compound  space group  functional  result
RbPuSiS<sub>4</sub>  P-1, #2  r2SCAN+rVV10  number of electrons in occupied 3p states per S atom 4.7; barycentre of the filled part of the S 3p band referenced to the valence band edge E<sub>v</sub> -2.91 eV
NiPSe3  C2/m  r2SCAN+rVV10  number of electrons in occupied 3d states per Ni atom 8.6; barycentre of the filled part of the Ni 3d band referenced to the valence band edge E<sub>v</sub> -2.25 eV; number of electrons in occupied 3p states per P atom 3.1; number of electrons in occupied 4p states per Se atom 4.4; barycentre of the filled part of the Se 4p band referenced to the valence band edge E<sub>v</sub> -3.07 eV
Ba2LaBiO6  I4/m  DFT (r2SCAN)  number of electrons in occupied 6s states per Bi atom 1.0; barycentre of the filled part of the Bi 6s band referenced to the valence band edge E<sub>v</sub> -7.82 eV; number of electrons in occupied 6p states per Bi atom 1.1; barycentre of the filled part of the Bi 6p band referenced to the valence band edge E<sub>v</sub> -3.27 eV; number of electrons in occupied 2p states per O atom 5.0; barycentre of the filled part of the O 2p band referenced to the valence band edge E<sub>v</sub> -1.25 eV
Cu<sub>2</sub>HgF<sub>4</sub>  C2/c, #15  DFT (r2SCAN)  number of electrons in occupied 3d states per Cu atom 9.2; Cu 3d-band center vs. E<sub>F</sub> (occupied states) -2.87 eV; number of electrons in occupied 5d states per Hg atom 10; Hg 5d-band center vs. E<sub>F</sub> (occupied states) -6.46 eV; number of electrons in occupied 2p states per F atom 5.7; F 2p-band center vs. E<sub>F</sub> (occupied states) -5.40 eV
Hf<sub>2</sub>Ir<sub>3</sub>Si  R-3m, #166  DFT (r2SCAN)  number of electrons in occupied 5d states per Hf atom 3.0; Hf 5d-band center vs. E<sub>F</sub> (occupied states) -3.14 eV; number of electrons in occupied 5d states per Ir atom 8.0; Ir 5d-band center vs. E<sub>F</sub> (occupied states) -3.64 eV; number of electrons in occupied 3p states per Si atom 2.8; Si 3p-band center vs. E<sub>F</sub> (occupied states) -5.04 eV
Ba3FeO5  Pnma  r2SCAN+U  number of electrons in occupied 5p states per Ba atom 5.9; barycentre of the filled part of the Ba 5p band referenced to the valence band edge E<sub>v</sub> -11.38 eV; number of electrons in occupied 3d states per Fe atom 5.8; barycentre of the filled part of the Fe 3d band referenced to the valence band edge E<sub>v</sub> -5.40 eV; number of electrons in occupied 2p states per O atom 5.2; barycentre of the filled part of the O 2p band referenced to the valence band edge E<sub>v</sub> -2.31 eV
InGaTiF<sub>6</sub>  C2, #5  r2SCAN+U  number of electrons in occupied 5s states per In atom 1.8; barycentre of the filled part of the In 5s band referenced to the valence band edge E<sub>v</sub> -1.75 eV; number of electrons in occupied 5p states per In atom 0.4; barycentre of the filled part of the In 5p band referenced to the valence band edge E<sub>v</sub> -3.49 eV; number of electrons in occupied 4s states per Ga atom 1.7; barycentre of the filled part of the Ga 4s band referenced to the valence band edge E<sub>v</sub> -1.73 eV
Sr<sub>2</sub>Ir<sub>4</sub>Sn<sub>3</sub>Bi  P-4m2, #115  DFT (r2SCAN)  number of electrons in occupied 6s states per Bi atom 1.7; Bi 6s-band center vs. E<sub>F</sub> (occupied states) -11.74 eV; number of electrons in occupied 6p states per Bi atom 3.3; Bi 6p-band center vs. E<sub>F</sub> (occupied states) -3.98 eV
CsTl2RhF6  P21/c  DFT (r2SCAN)  number of electrons in occupied 5p states per Cs atom 5.9; barycentre of the filled part of the Cs 5p band referenced to the valence band edge E<sub>v</sub> -7.45 eV; number of electrons in occupied 6s states per Tl atom 1.9; barycentre of the filled part of the Tl 6s band referenced to the valence band edge E<sub>v</sub> -3.44 eV; number of electrons in occupied 6p states per Tl atom 0.4; barycentre of the filled part of the Tl 6p band referenced to the valence band edge E<sub>v</sub> -4.26 eV
Na6PdP2  R-3m  DFT (r2SCAN)  number of electrons in occupied 4d states per Pd atom 9.6; barycentre of the filled part of the Pd 4d band referenced to the valence band edge E<sub>v</sub> -2.35 eV; number of electrons in occupied 3p states per P atom 4.6; barycentre of the filled part of the P 3p band referenced to the valence band edge E<sub>v</sub> -1.89 eV
NiCu<sub>2</sub>  Pnma, #62  DFT (r2SCAN)  number of electrons in occupied 3d states per Ni atom 9.0; Ni 3d-band center vs. E<sub>F</sub> (occupied states) -1.35 eV; number of electrons in occupied 3d states per Cu atom 9.8; Cu 3d-band center vs. E<sub>F</sub> (occupied states) -2.89 eV
La<sub>2</sub>Pt<sub>3</sub>CuP<sub>4</sub>  P-4m2, #115  DFT (r2SCAN)  number of electrons in occupied 5d states per La atom 2.2; La 5d-band center vs. E<sub>F</sub> (occupied states) -3.55 eV; number of electrons in occupied 4f states per La atom 0.2; La 4f-band center vs. E<sub>F</sub> (occupied states) -2.25 eV; number of electrons in occupied 5d states per Pt atom 8.8; Pt 5d-band center vs. E<sub>F</sub> (occupied states) -4.50 eV
Sc<sub>8</sub>RhGa<sub>3</sub>  P6<sub>3</sub>mc, #186  DFT (r2SCAN)  number of electrons in occupied 3d states per Sc atom 1.8; Sc 3d-band center vs. E<sub>F</sub> (occupied states) -1.52 eV; number of electrons in occupied 4d states per Rh atom 8.3; Rh 4d-band center vs. E<sub>F</sub> (occupied states) -2.95 eV; number of electrons in occupied 4s states per Ga atom 1.3; Ga 4s-band center vs. E<sub>F</sub> (occupied states) -6.53 eV
Cs<sub>4</sub>RbNaAs<sub>2</sub>  P-6m2, #187  r2SCAN+rVV10  number of electrons in occupied 4p states per As atom 4.7; barycentre of the filled part of the As 4p band referenced to the valence band edge E<sub>v</sub> -0.57 eV
Ba<sub>3</sub>Y<sub>2</sub>OsO<sub>9</sub>  P-3m1, #164  DFT (r2SCAN)  number of electrons in occupied 5p states per Ba atom 5.9; Ba 5p-band center vs. E<sub>F</sub> (occupied states) -12.11 eV; number of electrons in occupied 4d states per Y atom 1.3; Y 4d-band center vs. E<sub>F</sub> (occupied states) -3.00 eV; number of electrons in occupied 5d states per Os atom 5.0; Os 5d-band center vs. E<sub>F</sub> (occupied states) -5.35 eV
K<sub>2</sub>RhBr<sub>2</sub>Cl<sub>4</sub>  I4/mmm, #139  r2SCAN+rVV10  number of electrons in occupied 3p states per K atom 6.0; K 3p-band center vs. E<sub>F</sub> (occupied states) -12.06 eV; number of electrons in occupied 4d states per Rh atom 7.5; Rh 4d-band center vs. E<sub>F</sub> (occupied states) -2.71 eV; number of electrons in occupied 4p states per Br atom 5.3; Br 4p-band center vs. E<sub>F</sub> (occupied states) -1.75 eV
Li<sub>2</sub>PaI<sub>8</sub>  C2/m, #12  r2SCAN+rVV10  number of electrons in occupied 6d states per Pa atom 2.8; number of electrons in occupied 5f states per Pa atom 1.7; Pa 5f-band center vs. E<sub>F</sub> (occupied states) -2.29 eV; number of electrons in occupied 5p states per I atom 5.2; I 5p-band center vs. E<sub>F</sub> (occupied states) -2.66 eV
RbAl<sub>2</sub>Br<sub>8</sub>  C2/m, #12  r2SCAN+rVV10  number of electrons in occupied 4p states per Rb atom 6.0; Rb 4p-band center vs. E<sub>F</sub> (occupied states) -9.50 eV; number of electrons in occupied 3p states per Al atom 1.6; number of electrons in occupied 4p states per Br atom 5.4; Br 4p-band center vs. E<sub>F</sub> (occupied states) -1.61 eV
W<sub>2</sub>MoTe<sub>2</sub>S<sub>4</sub>  P-6m2, #187  r2SCAN+rVV10  number of electrons in occupied 5d states per W atom 4.9; barycentre of the filled part of the W 5d band referenced to the valence band edge E<sub>v</sub> -4.58 eV; number of electrons in occupied 4d states per Mo atom 5.5; barycentre of the filled part of the Mo 4d band referenced to the valence band edge E<sub>v</sub> -2.61 eV; number of electrons in occupied 5s states per Te atom 1.8; barycentre of the filled part of the Te 5s band referenced to the valence band edge E<sub>v</sub> -11.67 eV
Rb3AlP2  Ibam  r2SCAN+rVV10  number of electrons in occupied 4p states per Rb atom 6.0; barycentre of the filled part of the Rb 4p band referenced to the valence band edge E<sub>v</sub> -12.29 eV; number of electrons in occupied 3p states per Al atom 1.9; number of electrons in occupied 3p states per P atom 4.5; barycentre of the filled part of the P 3p band referenced to the valence band edge E<sub>v</sub> -1.47 eV
RbFePuSe<sub>3</sub>  P2<sub>1</sub>/m, #11  r2SCAN+rVV10  number of electrons in occupied 4p states per Rb atom 6.0; barycentre of the filled part of the Rb 4p band referenced to the valence band edge E<sub>v</sub> -11.34 eV; number of electrons in occupied 3d states per Fe atom 6.4; barycentre of the filled part of the Fe 3d band referenced to the valence band edge E<sub>v</sub> -3.38 eV; number of electrons in occupied 6d states per Pu atom 2.1; number of electrons in occupied 5f states per Pu atom 5.3
monoclinic thallium gallium disulfide  -  r2SCAN+rVV10  number of electrons in occupied 6s states per Tl atom 1.9; barycentre of the filled part of the Tl 6s band referenced to the valence band edge E<sub>v</sub> -4.25 eV; number of electrons in occupied 6p states per Tl atom 0.8; number of electrons in occupied 4s states per Ga atom 0.9; barycentre of the filled part of the Ga 4s band referenced to the valence band edge E<sub>v</sub> -7.77 eV; number of electrons in occupied 4p states per Ga atom 1.7
BiScNbO<sub>6</sub>  P4<sub>2</sub>nm, #102  DFT (r2SCAN)  number of electrons in occupied 4d states per Nb atom 2.5; Nb 4d-band center vs. E<sub>F</sub> (occupied states) -4.56 eV; number of electrons in occupied 2p states per O atom 4.9; O 2p-band center vs. E<sub>F</sub> (occupied states) -3.25 eV
LaFeCoAs<sub>2</sub>  I-4m2, #119  DFT (r2SCAN)  number of electrons in occupied 5d states per La atom 2.2; number of electrons in occupied 4f states per La atom 0.2; La 4f-band center vs. E<sub>F</sub> (occupied states) -1.90 eV; number of electrons in occupied 3d states per Fe atom 6.8; Fe 3d-band center vs. E<sub>F</sub> (occupied states) -2.74 eV; number of electrons in occupied 3d states per Co atom 7.9
B2H6  P21/c  r2SCAN+rVV10  number of electrons in occupied 2p states per B atom 2.4; barycentre of the filled part of the B 2p band referenced to the valence band edge E<sub>v</sub> -2.14 eV; number of electrons in occupied 1s states per H atom 0.9; barycentre of the filled part of the H 1s band referenced to the valence band edge E<sub>v</sub> -2.81 eV
AgZrVO5  C2/c  DFT (r2SCAN)  number of electrons in occupied 2p states per O atom 4.9; barycentre of the filled part of the O 2p band referenced to the valence band edge E<sub>v</sub> -3.13 eV
HgCoCl<sub>4</sub>  P-42c, #112  r2SCAN+U+rVV10  number of electrons in occupied 5d states per Hg atom 10; barycentre of the filled part of the Hg 5d band referenced to the valence band edge E<sub>v</sub> -5.52 eV; number of electrons in occupied 3d states per Co atom 7.2; barycentre of the filled part of the Co 3d band referenced to the valence band edge E<sub>v</sub> -2.99 eV; number of electrons in occupied 3p states per Cl atom 5.6; barycentre of the filled part of the Cl 3p band referenced to the valence band edge E<sub>v</sub> -2.02 eV
Mn<sub>2</sub>AsPO<sub>7</sub>  Cm, #8  r2SCAN+U  number of electrons in occupied 3p states per P atom 1.1; barycentre of the filled part of the P 3p band referenced to the valence band edge E<sub>v</sub> -6.31 eV; number of electrons in occupied 2p states per O atom 5.1; barycentre of the filled part of the O 2p band referenced to the valence band edge E<sub>v</sub> -4.00 eV
Ba2Rh3IrO12  R3m  DFT (r2SCAN)  number of electrons in occupied 5p states per Ba atom 5.9; Ba 5p-band center vs. E<sub>F</sub> (occupied states) -11.89 eV; number of electrons in occupied 4d states per Rh atom 6.8; Rh 4d-band center vs. E<sub>F</sub> (occupied states) -3.73 eV; number of electrons in occupied 5d states per Ir atom 6.1; Ir 5d-band center vs. E<sub>F</sub> (occupied states) -5.07 eV
AcTc2O8I  P-3m1  DFT (r2SCAN)  number of electrons in occupied 2p states per O atom 4.6; barycentre of the filled part of the O 2p band referenced to the valence band edge E<sub>v</sub> -3.56 eV; number of electrons in occupied 5p states per I atom 5.3; barycentre of the filled part of the I 5p band referenced to the valence band edge E<sub>v</sub> -0.23 eV
Rb<sub>2</sub>Y<sub>2</sub>TeSe<sub>3</sub>  P3m1, #156  r2SCAN+rVV10  number of electrons in occupied 4p states per Rb atom 6.0; barycentre of the filled part of the Rb 4p band referenced to the valence band edge E<sub>v</sub> -11.26 eV; number of electrons in occupied 4d states per Y atom 1.7; number of electrons in occupied 5s states per Te atom 1.7; barycentre of the filled part of the Te 5s band referenced to the valence band edge E<sub>v</sub> -9.99 eV; number of electrons in occupied 5p states per Te atom 4.8
Ba<sub>2</sub>FePtO<sub>6</sub>  R-3m, #166  r2SCAN+U  number of electrons in occupied 5p states per Ba atom 5.9; Ba 5p-band center vs. E<sub>F</sub> (occupied states) -11.12 eV; number of electrons in occupied 3d states per Fe atom 5.7; Fe 3d-band center vs. E<sub>F</sub> (occupied states) -5.74 eV; number of electrons in occupied 5d states per Pt atom 7.4; Pt 5d-band center vs. E<sub>F</sub> (occupied states) -4.48 eV